Simulation summary

With HSE06, we obtain for tetragonal silver bismuth oxide Ag2BiO4 (I41/a, No. 88) a density of 8.75 g/cm³ and an energy above competing phases of 182 meV/atom.
Calculations on rhombohedral magnesium vanadium boride Mg2VB5 (R-3m, No. 166) with r2SCAN yield a formation energy of -0.39 eV/atom.
Calculations on orthorhombic yttrium osmium boride YOs2B2 (Fddd, No. 70) with r2SCAN yield a net magnetic moment of 0.00 μB/atom.
Calculations on tetragonal intermetallic ScCoPt5Sn (P4/mmm, No. 123) with r2SCAN yield a volume of 15.6 Å³/atom.